Calculated properties

formula  symmetry  case  experiment  functional  remark  result
Li₂GeTe₃  No. 1  -  -  hybrid DFT (HSE06)  -  calculated bandgap energy 1.0 eV
Si₂H₂Cl₄  No. 14  +1% uniaxial strain along [001]  -  rVV10  -  strain energy per atom 0.051 meV atom⁻¹; axial stress under uniaxial loading (tensile positive) 0.072 GPa
FeRh₂Zn  No. 123  -  -  PET-OMat-S (machine-learned potential)  -  bulk modulus B 177 GPa
YNiO3  Pnma  -  YNiO3 (phase not stated): ordered moment 1.4 μB (for Ni, Ni2+ site, expanded octahedra, neutron diffraction)  DFT-PBEsol  -  DOS within ~0.4 eV of EF 0.320 states/eV per atom; spin polarization P close to the Fermi level -2.78 %; largest single-site spin moment (m_max) 0.546 μ_B
CH₄N₂S  No. 18  -  -  TASK  doubtful  hole eff. mass (directional harmonic avg.) 2.091 m_e
Ga₄GeSb₂Te  No. 42  Fmm2 order  -  DFT (r2SCAN)  -  average volume per atom 28 Å³/atom
Ti2GaC MAX phase  P63/mmc  +2.4% uniaxial strain along [0001], other dimensions held  -  DFT (r2SCAN)  -  DOS within ~0.2 eV of EF 0.322 states/eV per atom; strain energy per atom 6.551 meV atom⁻¹; axial stress under uniaxial loading (tensile positive) 6.452 GPa
Ti₃Se₂Te₄  No. 164  -  -  r²SCAN+D3(BJ)  -  calculated bandgap energy 0.0 eV